Compound  Symmetry  System  Theory  Result
rhombohedral intermetallic Ca3Pd2  R-3  Hf_Ca center (14-fold site), site fraction 1/18  DFT (PBEsol)  substitution energy 0.17 eV
cubic lithium thallium iron fluoride LiTl2FeF6  Fm-3m  Vac_Fe⁰ center, 40 atoms per supercell  DFT (PBEsol)  net spin moment of the cell 14 μB; largest spin moment on one atom 3.990 μB
tetragonal intermetallic Sr2IrPt3Ga4  P-4m2  Ga_Pt⁰ center (4-fold site), 30 atoms per supercell  hybrid DFT (HSE06)  density of states within about 0.4 eV of the Fermi level 0.376 states/eV per atom
tetragonal intermetallic TiTa3Co8  P-4m2  -  r²SCAN+rVV10  density of states within about 0.4 eV of the Fermi level 1.072 states/eV per atom; spin polarisation near the Fermi level 1.31 %; largest spin moment on one atom 1.493 μB
hexagonal gadolinium indate  -  -  DFT (PBEsol)  largest spin moment on one atom 6.869 μB
orthorhombic vanadium carbide V3C  Cmcm  (010) slab, 12.6-Å-thick slab  DFT (PBEsol)  surface energy 3.11 J/m²
intermetallic Fe2Pt2Ni5  -  slab model of the (100) surface, thickness t ≈ 12 Å (ordered-cell indices), Mn substitution at the outermost Ni sites  DFT (r2SCAN)  magnetic moment 1.83 μB per atom
tetragonal intermetallic Fe2Al  I41/amd  -  MEAM (force field)  volume 12.6 Å³ per atom